LuIr2 (space group Fd-3m) (r2SCAN structure) was studied in HSE06 + Boltzmann transport with a constant mean free path (remark: the same calculation in r2SCAN missed its lab check; the mean Hall coefficient's sign depends on the scattering that is assumed), where its low-field ordinary Hall constant at 295 K (positive if hole-like) equals 4.49 ×10⁻¹⁰ m³/C.

GeIr (space group #62) (r2SCAN structure, axes b < a < c) was studied in HSE06 + Boltzmann transport with a constant relaxation time (remark: the same calculation in r2SCAN missed its lab check on Hall coefficients for a constant mean free path; so anisotropic that a polycrystal's value can lie far from the mean), where its ordinary low-field Hall coefficient RH for B ∥ a at 295 K (negative for electrons) equals 0.997 ×10⁻¹⁰ m³/C, its low-field ordinary Hall constant at 295 K for a field applied along the b direction (positive if hole-like) equals 0.640 ×10⁻¹⁰ m³/C, its low-field ordinary Hall coeff. (295 K, B ∥ c, n-type negative) equals 1.56 ×10⁻¹⁰ m³/C and its direction-averaged ordinary low-field Hall coefficient RH at 295 K (negative for electrons) equals 1.07 ×10⁻¹⁰ m³/C.

Within r2SCAN + SOC + Boltzmann transport with a constant mean free path, Al₂LuNi (space group #63) (r2SCAN structure, axes a < c < b) (remark: the same calculation in r2SCAN missed its lab check; a component's sign depends on the scattering that is assumed; so anisotropic that a polycrystal's value can lie far from the mean) is found to have an ordinary low-field Hall coefficient RH for B ∥ a at 295 K (negative for electrons) of 1.26 ×10⁻¹⁰ m³/C, a low-field ordinary Hall constant at 295 K for a field applied along the b direction (positive if hole-like) of 4.41 ×10⁻¹⁰ m³/C, a low-field ordinary Hall coeff. (295 K, B ∥ c, n-type negative) of 2.54 ×10⁻¹⁰ m³/C and a direction-averaged ordinary low-field Hall coefficient RH at 295 K (negative for electrons) of 2.74 ×10⁻¹⁰ m³/C.

Within r2SCAN + Boltzmann transport with a constant relaxation time, barium monogermanide (BaGe) (space group #63) (r2SCAN structure, axes c < a < b) (remark: this method missed its lab check on Hall coefficients for a constant mean free path; the mean Hall coefficient's sign depends on the scattering that is assumed; so anisotropic that a polycrystal's value can lie far from the mean) is found to have an ordinary low-field Hall coefficient RH for B ∥ a at 295 K (negative for electrons) of 5.79 ×10⁻¹⁰ m³/C, a low-field ordinary Hall constant at 295 K for a field applied along the b direction (positive if hole-like) of 36.3 ×10⁻¹⁰ m³/C, a low-field ordinary Hall coeff. (295 K, B ∥ c, n-type negative) of -23.8 ×10⁻¹⁰ m³/C and a direction-averaged ordinary low-field Hall coefficient RH at 295 K (negative for electrons) of 6.09 ×10⁻¹⁰ m³/C.

Within PBEsol + Boltzmann transport with a constant mean free path, Li2Ca (space group Fd-3m) (r2SCAN structure) (remark: the same calculation in r2SCAN missed its lab check) is found to have a low-field ordinary Hall constant at 295 K (positive if hole-like) of -1.43 ×10⁻¹⁰ m³/C.

Al₉BaNi₂ (space group #191) (r2SCAN structure) was studied in LAK + Boltzmann transport with a constant relaxation time (remark: the same calculation in r2SCAN missed its lab check on Hall coefficients for a constant mean free path; a component's sign depends on the scattering that is assumed), where its ordinary low-field Hall coefficient RH for B ∥ a at 295 K (negative for electrons) equals 5.48 ×10⁻¹⁰ m³/C, its low-field ordinary Hall coeff. (295 K, B ∥ c, n-type negative) equals 3.23 ×10⁻¹⁰ m³/C and its direction-averaged ordinary low-field Hall coefficient RH at 295 K (negative for electrons) equals 4.73 ×10⁻¹⁰ m³/C.

LiPt3B (space group P-62m) (r2SCAN structure) was studied in r2SCAN + SOC + Boltzmann transport with a constant relaxation time (remark: the same calculation in r2SCAN missed its lab check on Hall coefficients for a constant mean free path; so anisotropic that a polycrystal's value can lie far from the mean), where its ordinary low-field Hall coefficient RH for B ∥ a at 295 K (negative for electrons) equals 1.52 ×10⁻¹⁰ m³/C, its low-field ordinary Hall coeff. (295 K, B ∥ c, n-type negative) equals -3.59 ×10⁻¹⁰ m³/C and its direction-averaged ordinary low-field Hall coefficient RH at 295 K (negative for electrons) equals -0.182 ×10⁻¹⁰ m³/C.

Ga₃Lu (space group #221) (r2SCAN structure) was studied in r2SCAN + SOC + Boltzmann transport with a constant mean free path (remark: the same calculation in r2SCAN missed its lab check), where its low-field ordinary Hall constant at 295 K (positive if hole-like) equals -0.282 ×10⁻¹⁰ m³/C.

Within r2SCAN + SOC + Boltzmann transport with a constant relaxation time, PtSn₄ (space group #68) (r2SCAN structure, axes c < a < b) (remark: the same calculation in r2SCAN missed its lab check on Hall coefficients for a constant mean free path; a component's sign depends on the scattering that is assumed) is found to have an ordinary low-field Hall coefficient RH for B ∥ a at 295 K (negative for electrons) of 2.00 ×10⁻¹⁰ m³/C, a low-field ordinary Hall constant at 295 K for a field applied along the b direction (positive if hole-like) of 11.2 ×10⁻¹⁰ m³/C, a low-field ordinary Hall coeff. (295 K, B ∥ c, n-type negative) of 11.8 ×10⁻¹⁰ m³/C and a direction-averaged ordinary low-field Hall coefficient RH at 295 K (negative for electrons) of 8.33 ×10⁻¹⁰ m³/C.

AlC₂Ta₃ MAX phase (r2SCAN structure) was studied in r2SCAN + Boltzmann transport with a constant relaxation time (remark: this method missed its lab check on Hall coefficients for a constant mean free path), where its ordinary low-field Hall coefficient RH for B ∥ a at 295 K (negative for electrons) equals 0.800 ×10⁻¹⁰ m³/C, its low-field ordinary Hall coeff. (295 K, B ∥ c, n-type negative) equals -66.0 ×10⁻¹⁰ m³/C and its direction-averaged ordinary low-field Hall coefficient RH at 295 K (negative for electrons) equals -21.5 ×10⁻¹⁰ m³/C.

Within PBEsol + Boltzmann transport with electron-phonon scattering, fluorite-type scandium dihydride (space group #225) (remark: the same calculation in r2SCAN missed its lab check on Hall coefficients for a constant mean free path) is found to have a low-field ordinary Hall constant at 295 K (positive if hole-like) of 1.19 ×10⁻¹⁰ m³/C and a phonon-limited Hall mobility μH at 295 K of 11 cm2/V·s.

ThCr2Si2-type Co₂ScSi₂ (r2SCAN structure) was studied in HSE06 + Boltzmann transport with a constant mean free path (remark: the same calculation in r2SCAN missed its lab check; a component's sign depends on the scattering that is assumed), where its ordinary low-field Hall coefficient RH for B ∥ a at 295 K (negative for electrons) equals 3.37 ×10⁻¹⁰ m³/C, its low-field ordinary Hall coeff. (295 K, B ∥ c, n-type negative) equals 0.336 ×10⁻¹⁰ m³/C and its direction-averaged ordinary low-field Hall coefficient RH at 295 K (negative for electrons) equals 2.36 ×10⁻¹⁰ m³/C.